Calculated properties

When Ru (Fm-3m) (in biaxial tension in (111), equal strains in the plane, free along its normal) is calculated with r2SCAN (remark: run without spin, though a magnetic state lies lower at the highest stress; past the first instability in r2SCAN), the d(Ru–Ru) of the most stretched bond at a biaxial strain of 4% is 2.783 Å, the d(Ru–Ru) of the most stretched bond at a biaxial strain of 6% is 2.837 Å, the d(Ru–Ru) of the most stretched bond at a biaxial strain of 8% is 2.890 Å, the d(Ru–Ru) of the most stretched bond at a biaxial strain of 10% is 2.944 Å, the d(Ru–Ru) of the most stretched bond at a biaxial strain of 12% is 2.997 Å and the d(Ru–Ru) of the most stretched bond at a biaxial strain of 14% is 3.051 Å.